Calculated properties

Crystal  Case  Theory  Remark  Clamped static relative permittivity perpendicular to the c axis  Static dielectric constant along c at fixed strain
wurtzite AlN with 16.7% Lu on the cation sublattice  (0001) film, -2% biaxial strain, one Al$_{40}$Lu$_{8}$N$_{48}$ SQS  DFT (LDA)  not checked against measurements  8.73  10.41
wurtzite Al$_{0.67}$Sc$_{0.33}$N with 4.17% Si on the cation sublattice and 4.17% C on the anion sublattice  fully relaxed, single Al$_{30}$Sc$_{16}$Si$_{2}$C$_{2}$N$_{46}$ SQS  DFT-HSE06  -  9.48  13.57
wurtzite AlN co-doped with Zn (16.7% of cation sites) and Hf (16.7% of cation sites)  (0001) film, -2% biaxial strain, one Al$_{32}$Zn$_{8}$Hf$_{8}$N$_{48}$ SQS  DFT-r2SCAN  not checked against measurements  9.29  11.99
wurtzite AlN with 29.2% Sc on the cation sublattice  fully relaxed, single Al$_{34}$Sc$_{14}$N$_{48}$ SQS  DFT-r2SCAN  -  9.28  12.30
wurtzite AlN with 41.7% In on the cation sublattice  fully relaxed, single Al$_{28}$In$_{20}$N$_{48}$ SQS  DFT-PBEsol  -  10.10  11.52
wurtzite AlN co-doped with Sr (12.5% of cation sites) and Zr (12.5% of cation sites)  fully relaxed, single Al$_{36}$Sr$_{6}$Zr$_{6}$N$_{48}$ SQS  DFT (LDA)  -  10.85  12.79
wurtzite AlN with 41.7% Sc on the cation sublattice  (0001) film, -3% biaxial strain, one Al$_{28}$Sc$_{20}$N$_{48}$ SQS  DFT-r2SCAN  not checked against measurements  9.60  11.72
wurtzite GaN with 16.7% La on the cation sublattice  (0001) film, +1% biaxial strain, one Ga$_{40}$La$_{8}$N$_{48}$ SQS  DFT-PBEsol  not checked against measurements  13.73  15.62
As-doped wurtzite AlN (8.33% anion substitution)  relaxed lattice, Al$_{48}$N$_{44}$As$_{4}$ simulation cell  DFT-r2SCAN  -  8.62  10.81
wurtzite AlN with 16.7% Y on the cation sublattice  (0001) film, +2% biaxial strain, one Al$_{40}$Y$_{8}$N$_{48}$ SQS  DFT (LDA)  not checked against measurements  9.79  12.56
wurtzite GaN with 41.7% Sc on the cation sublattice  (0001) film, 0% biaxial strain, one Ga$_{28}$Sc$_{20}$N$_{48}$ SQS  DFT-r2SCAN  not checked against measurements  10.94  13.78
wurtzite-type Al$_{0.67}$Sc$_{0.33}$N substituted with magnesium on 6.25% of the cation sites and compensating nitrogen vacancies on 2.08% of the nitrogen sites  fully relaxed, single Al$_{29}$Sc$_{16}$Mg$_{3}$N$_{47}$ SQS  DFT-r2SCAN  -  9.61  13.33
wurtzite AlN co-doped with Mg (16.7% of cation sites) and Ti (16.7% of cation sites)  (0001) film, 0% biaxial strain, one Al$_{32}$Mg$_{8}$Ti$_{8}$N$_{48}$ SQS  DFT (LDA)  not checked against measurements  9.75  12.36
wurtzite GaN with 25% Sc on the cation sublattice  (0001) film, +2% biaxial strain, one Ga$_{36}$Sc$_{12}$N$_{48}$ SQS  DFT-PBEsol  not checked against measurements  11.53  14.52
wurtzite AlN co-doped with In (8.33% of cation sites) and La (8.33% of cation sites)  fully relaxed, single Al$_{40}$In$_{4}$La$_{4}$N$_{48}$ SQS  r2SCAN+rVV10  -  9.84  11.47
B-doped wurtzite AlN (16.7% of cations replaced), dopants in full columns along [0001]  relaxed lattice, Al$_{40}$B$_{8}$N$_{48}$ simulation cell  DFT-HSE06  -  8.27  9.61